Task: estimate the r2SCAN result for Hf4CoNiAs2 in Pm.
Answer: shortest Ni–As distance 2.40 Å, shortest Co–As distance 2.44 Å, shortest Hf–Co distance 2.61 Å and shortest Hf–Ni distance 2.66 Å

Task: estimate the r2SCAN+rVV10 result for rhombohedral NbSeS in R3m, #160.
Answer: shortest Nb–S distance 2.47 Å and shortest Nb–Se distance 2.61 Å